formula  system  method  remark  barrier to hop into a neighbouring Mo vacancy [eV]  activation energy of the vacancy hop relative to Mo's own (barrier difference less binding) [eV]
Pd on Mo's site in amorphous Mo2C  mean over sites  PBEsol on r2SCAN geometries  not checked against measurements; a learned potential made the glass; some hops end in hardly any well; sites were chosen for an easy hop of the host's atom  0.51  -0.78